First-principles data

formula  case  method  remark  ΔΔE_ads vs. clean surface (positive = weaker binding) [eV]
Rh(Me-amd)(CO)2 adsorbed on Rh(111) precovered with 11.4 Al per nm²  1.57 nm² cell, Me-amd: N,N'-dimethylacetamidinate  RPBE//rev-vdW-DF2  the same calculation in rev-vdW-DF2 missed its lab check on clean surfaces; the surface itself rearranges; the layer rearranges into a higher form than its reference, and a lower one may exist; an adsorbed state may be short-lived; it may split as it lands; a ligand is bound by another atom than usual; the layer has a lower arrangement that the search missed; the search may have missed a lower arrangement of the layer; it binds differently on the clean surface  -0.80
SiH(CH3)3 adsorbed on Ru(0001) precovered with 2.5 acac per nm²  1.59 nm² cell, acac: acetylacetonate  RPBE//rev-vdW-DF2  the same calculation in rev-vdW-DF2 missed its lab check on clean surfaces; it may split as it lands; the clean surface's cell may differ in width  -0.28